Formula, Method, Remark, r(Cu···C) of the scissile bond in the transition structure [Å], net Bader charge of the adsorbate at the transition state [e], ZPE correction to the forward barrier [eV]
reaction Cu(Cp)* → Cu* + (Cp)* on Al-terminated θ-CuAl2(001), rev-vdW-DF2, the saddle has no imaginary mode on a rigid slab; the surface itself rearranges, 2.53, -1.51, -0.04